DFT results

Within hybrid DFT (HSE06), rhombohedral boron trioxide in R3, rhombohedral is found to have a calculated smallest valence-to-conduction band separation at the same k-point of 8.23 eV.
Within GW (G₀W₀@r²SCAN), Sr4Sb2O9 in P21/c (start: r²SCAN) is found to have a calculated bandgap energy of 4.02 eV.
Within DFT (r2SCAN), orthorhombic Nb1 O6 Sr1 V1 in Pnc2, orthorhombic is found to have a total magnetic moment per atom of 0.00 μB per atom.
Within DFT (r2SCAN), Cu3RuO4 in P-1 is found to have a density ρ of 6.43 g/cc, a signed distance to the hull of all other phases (positive above) of 22 meV atom⁻¹ and a Fermi-level density of states of 0.24 per eV per atom.
Lu4Cu4Mn3FeSc4O20 in Pm was studied in r²SCAN+U, where its rigidity modulus equals 49 GPa and its modulus of elasticity equals 134 GPa.
Within r²SCAN+rVV10, orthorhombic Al3 La1 O6 in Cmc21, orthorhombic is found to have a calculated smallest valence-to-conduction band separation at the same k-point of 4.40 eV.
rhombohedral Co3 Hf1 in R-3m, rhombohedral was studied in DFT (r2SCAN), where its volume per atom equals 13.1 Å³ per atom.
orthorhombic B2 C2 Mg1 in Pnnm, orthorhombic was studied in r²SCANh, where its ΔHf equals -0.23 eV atom⁻¹.
Within DFT (r2SCAN), Cs2CuF6 in I4/mmm (remark: the magnetic order is undecided) is found to have a total magnetic moment per atom of 0.11 μB per atom.
Ba2Zn5Mn2As2Te4Se2 in P-4m2 was studied in r²SCAN+rVV10, where its incompressibility equals 52 GPa.
Within r²SCAN+rVV10, triclinic Cu3 O14 P4 Pd1 in P-1, triclinic is found to have a density ρ of 4.17 g/cc, a signed distance to the hull of all other phases (positive above) of 4 meV atom⁻¹ and an E_coh per atom of 5.03 eV atom⁻¹.
Within a learned potential, on a structure that the potential relaxed and DFT didn't, tetragonal Au1 Nb1 Ti1 W1 in P4/nmm, tetragonal is found to have an equilibrium volume V0 from ML force field relaxation only (no DFT relaxation) of 16.59 Å³ per atom, a MLIP formation energy (MLIP-relaxed structure, no DFT relaxation) of -0.159 eV atom⁻¹ and a ΔE_MLIP vs. competing phases (MLIP-relaxed, not DFT-relaxed) of 90 meV atom⁻¹.
monoclinic Cu1 Mg1 Zn3 in Cm, monoclinic was studied in DFT (r2SCAN), where its total magnetic moment per atom equals 0.00 μB per atom.
Within DFT (r2SCAN), orthorhombic calcium scandate in Pnma, orthorhombic is found to have a total magnetic moment per atom of 0.00 μB per atom.
Within DFT (r2SCAN), hexagonal Ir3 P2 Sc3 Si1 in P-62m, hexagonal is found to have an incompressibility of 201 GPa.
MoMnSb2 in P21/m was studied in r²SCAN+rVV10, where its density ρ equals 8.17 g/cc, its signed distance to the hull of all other phases (positive above) equals 86 meV atom⁻¹, its E_coh per atom equals 3.81 eV atom⁻¹ and its Fermi-level density of states equals 0.23 per eV per atom.